Computed values

At the DFT-r2SCAN level, neutral V_Sr in Sr3GeO5 (P-43m) (36-atom cell, from the pure elements) shows a defect formation energy of 7.8 eV.
According to DFT-HSE06, neutral V_Ga in AlGa4Co (I4/mcm) (24-atom cell, from the pure elements) (remark: doubtful: it includes the strain energy of another functional's geometry) has a defect formation energy of 0.6 eV.
According to optB88-vdW, neutral In_Sc in In5RhSc (P4/mmm) (28-atom cell, from the pure elements) (remark: doubtful: it includes the strain energy of another functional's geometry) has a defect formation energy of 2.5 eV.
At the DFT (LDA) level, neutral V_Y (5-fold site) in Y8CTe3S3 (R-3m) (30-atom cell, from the pure elements) (remark: doubtful: it includes the strain energy of another functional's geometry) shows a defect formation energy of 2.4 eV.